Simulation summary

Within r2SCAN, tantalum at the ruthenium position in RuTi (space group Pm-3m, no. 221) (remark: not checked against measurements) is found to have a dissolution energy of Ta with elemental bulk Ta and Ru as reference states of 2.20 eV.